Relaxed structures from a DFT study of the aqueous cleavage of the Si-O bond of Si(CH3)2-O in the ring Si(CH3)2O(SiH2O) (a cluster model of a low-k organosilicate) by HF; 3 further explicit waters

They can include metastable forms and fragments. Learned potentials proposed many of the starting structures.

The reactants' complex (2 C, 1 F, 15 H, 5 O and 2 Si atoms, singlet), relaxed in B3LYP-D4 in a continuum of water:
25
pbc="F F F"
C -0.468 1.399 -2.266
Si -0.635 1.517 -0.439
C 0.691 2.447 0.427
O -2.203 1.937 0.075
Si -2.476 0.434 0.763
O -0.923 -0.03 0.273
F 2.773 0.264 2.565
O 0.988 -1.242 1.892
O -0.396 -2.269 -1.355
O 1.748 -3.148 0.106
H -0.457 2.406 -2.716
H 0.482 0.902 -2.524
H -1.298 0.823 -2.704
H 0.714 3.491 0.073
H 0.531 2.446 1.516
H 1.672 1.994 0.212
H -2.628 0.468 2.228
H -3.54 -0.341 0.1
H 2.032 -0.354 2.267
H 0.301 -0.789 1.352
H 1.321 -1.974 1.309
H -0.616 -1.482 -0.811
H -0.194 -1.915 -2.235
H 1.583 -4.059 0.393
H 0.999 -2.927 -0.502

The products' complex (2 C, 1 F, 15 H, 5 O and 2 Si atoms, singlet), relaxed in B3LYP-D4 in a continuum of water:
25
pbc="F F F"
C 0.354 -3.044 -1.792
Si 0.196 -1.536 -0.746
C 1.442 -0.209 -1.043
O -1.332 -0.955 -0.834
Si -2.455 0.175 -0.442
O -1.91 1.191 0.73
F 0.385 -2.014 0.818
O 1.599 2.121 2.112
O -0.109 3.06 0.196
O -0.225 0.152 2.735
H -0.405 -3.795 -1.519
H 1.353 -3.495 -1.674
H 0.217 -2.785 -2.855
H 1.316 0.615 -0.324
H 1.326 0.199 -2.061
H 2.465 -0.606 -0.945
H -3.633 -0.519 0.113
H -2.783 0.931 -1.671
H 0.278 2.94 -0.685
H 2.403 1.718 1.751
H 0.596 2.772 0.831
H -1.261 1.916 0.48
H 1.027 1.359 2.381
H -0.91 0.492 2.118
H 0.064 -0.681 2.326

An intermediate (2 C, 1 F, 15 H, 5 O and 2 Si atoms, singlet), relaxed in B3LYP-D4 in a continuum of water:
25
pbc="F F F"
C -1.497 0.389 2.751
Si -0.394 0.31 1.244
C 0.729 1.727 0.776
O 1.01 -0.609 2.235
Si 0.967 -1.888 1.246
O -0.248 -1.185 0.318
F -1.689 0.79 0.144
O 2.209 -0.18 -2.635
O -1.791 0.872 -2.507
O -0.179 -1.095 -2.214
H -2.319 1.111 2.631
H -0.914 0.652 3.648
H -1.943 -0.604 2.932
H 0.175 2.601 0.4
H 1.419 1.395 -0.019
H 1.348 2.037 1.633
H 0.52 -3.168 1.849
H 2.18 -2.138 0.429
H 0.762 -0.754 -2.407
H 2.892 -0.853 -2.481
H 2.387 0.51 -1.974
H -0.832 -0.342 -2.458
H -2.677 0.642 -2.83
H -0.24 -1.175 -1.181
H -1.877 0.956 -1.528
